First-principles data

- In/CdTe(001) metal-semiconductor junction: r2SCAN with HSE06 band edges (remark: this method failed a lab check: a barrier's change between two contacts on one III–V crystal; this method failed a lab check: a barrier's change between two nitrides or other such compounds on Si or Ge) barrier height ΦBn 0.23 eV, barrier height ΦBp 1.02 eV; vs measured: In on CdTe: Schottky barrier for electrons 0.69 eV (300 K, n-type; average where reported values spread)